Simulation summary

At the DD-PBE0 on HSE06 geometries level, Si on B's site next to a vacancy of N in h-BN (P63/mmc) (at the measured lattice, charge -1, spin 1/2, about C2 symmetry, nucleus: B with 3 N at 1.43 to 1.47 Å, 3.02 Å from the atom with the most spin, mean of 2 alike) shows an isotropic ¹¹B hyperfine coupling constant of 2.70 MHz, a ¹¹B anisotropic hyperfine constant b (A∥ = a + 2b) of 0.59 MHz, a C_Q(¹¹B) of 3.61 MHz and an atomic spin population (Voronoi partitioning) of 0.006 electrons.